## MgCdSi2P4 (space group I-4)
the study of doping limits (r2SCAN, against HSE06's band edges) results
n-type doping limit below the conduction-band bottom: -0.21 eV
p-type doping limit above the valence-band top: 0.25 eV

## CuHg2AlTe4 (space group Pmn21)
the study of doping limits (r2SCAN+rVV10, against HSE06's band edges) results
n-type doping limit below the conduction-band bottom: 0.42 eV
p-type doping limit above the valence-band top: 0.03 eV

## Ba2Sb2O7 (space group Imma)
the study of doping limits (r2SCAN, against HSE06's band edges) results
n-type doping limit below the conduction-band bottom: -0.69 eV
p-type doping limit above the valence-band top: 0.95 eV

## zinc-blende CdS (space group F-43m)
the study of doping limits (r2SCAN+rVV10, against HSE06's band edges) results
n-type doping limit below the conduction-band bottom: -0.87 eV
p-type doping limit above the valence-band top: -0.08 eV
higher doping limit: -0.08 eV

## tetragonal Li2CaTiO4 (space group I-42m)
the study of doping limits (r2SCAN, against HSE06's band edges) results
n-type doping limit below the conduction-band bottom: 0.73 eV
p-type doping limit above the valence-band top: 0.93 eV

## monoclinic MgZn2Se3 (space group Cc)
the study of doping limits (r2SCAN, against HSE06's band edges) results
n-type doping limit below the conduction-band bottom: -0.109 eV
p-type doping limit above the valence-band top: -0.15 eV

## cubic ordered Sr0.25Ca0.75O (space group Pm-3m)
the study of doping limits (r2SCAN, against HSE06's band edges) results
n-type doping limit below the conduction-band bottom: 0.129 eV
p-type doping limit above the valence-band top: 0.04 eV

## GaAl2N3 (space group Cm)
the study of doping limits (r2SCAN, against HSE06's band edges) results
n-type doping limit below the conduction-band bottom: -0.17 eV
p-type doping limit above the valence-band top: 0.42 eV
lower doping limit: -0.17 eV

## CdZnGe2As4 (space group I-4)
the study of doping limits (r2SCAN, against HSE06's band edges) results
n-type doping limit below the conduction-band bottom: -0.24 eV
p-type doping limit above the valence-band top: -0.11 eV
higher doping limit: -0.11 eV

## tetragonal CdIn2GeN4 (space group I-42m)
the study of doping limits (r2SCAN, against HSE06's band edges) results
n-type doping limit below the conduction-band bottom: -1.82 eV
p-type doping limit above the valence-band top: 2.04 eV
lower doping limit: -1.82 eV

## orthorhombic Ti3Sn7O20 (space group Cmmm)
the study of doping limits (r2SCAN, against HSE06's band edges) results
n-type doping limit below the conduction-band bottom: -0.428 eV
p-type doping limit above the valence-band top: 1.01 eV

## tetragonal Cu2InGaTe4 (space group I-4)
the study of doping limits (r2SCAN, against HSE06's band edges) results
n-type doping limit below the conduction-band bottom: 0.43 eV
p-type doping limit above the valence-band top: -0.30 eV

## zincblende Ge0.5Si0.5 (space group F-43m)
the study of doping limits (r2SCAN, against HSE06's band edges) results
n-type doping limit below the conduction-band bottom: -0.66 eV
p-type doping limit above the valence-band top: -1.51 eV
higher doping limit: -0.66 eV

## tetragonal SrAg2GeSe4 (space group I-4)
the study of doping limits (r2SCAN, against HSE06's band edges) results
n-type doping limit below the conduction-band bottom: 0.96 eV

## In2AlSb3 (space group I-4m2)
the study of doping limits (r2SCAN, against HSE06's band edges) results
n-type doping limit below the conduction-band bottom: -0.44 eV
p-type doping limit above the valence-band top: -0.67 eV

## monoclinic Ca2Zr3O8 (space group C2/m)
the study of doping limits (r2SCAN, against HSE06's band edges) results
n-type doping limit below the conduction-band bottom: 0.02 eV
p-type doping limit above the valence-band top: 1.82 eV